{"compound": "Al5As4Sb", "space_group": "#119", "method": "DFT-r2SCAN", "calculated smallest direct gap [eV]": 1.529}
{"compound": "Sc4S3Se3", "system": "lead-on-scandium substitution (Pb_Sc) (next to 4 S and 2 Se) in a sheet, 1 in 8", "method": "DFT-HSE06", "remark": "doubtful", "work function [eV]": 5.9}
{"compound": "La2Sn(10-10) surface", "space_group": "#194", "system": "4.9 Å film", "method": "PET-MAD-S 1.6 (machine-learned potential)", "surface energy [J/m²]": 1.0}
{"compound": "SiC3", "space_group": "R3m", "system": "N substituting for C (next to 3 C and 1 Si), under -0.75% of biaxial strain in the (0001) plane ({111} on the underlying cubic axes), 1 in 21", "method": "DFT-PBEsol", "net spin moment of the cell [μB]": 0.969, "largest spin moment on one atom [μB]": 0.304}
{"compound": "ZrWC2", "system": "(11-20) film, about 9 Å thick (on the ordered crystal's own axes), with Ti for the outermost W", "method": "DFT-PBEsol", "mean distance to the nearest neighbour [Å]": 2.142, "height between the outermost atoms [Å]": 7.868, "distance from a replaced site to the nearest atom of the rest of the film [Å]": 2.042}
{"compound": "GaAl3As4", "space_group": "#38", "system": "neutral gallium interstitial (Ga_i), 64-atom cell, from the pure elements", "method": "DFT (LDA)", "remark": "doubtful: it includes the strain energy of another functional's geometry", "formation energy [eV]": 2.2}
{"compound": "NaCd", "space_group": "Pmmn", "method": "PET-OMAD-S (machine-learned potential)", "formation energy [eV per atom]": 0.0}
{"compound": "Ge(111) surface", "system": "6.7 Å film, hydrogen-capped", "method": "DFT-r2SCAN", "ionization potential [eV]": 4.8}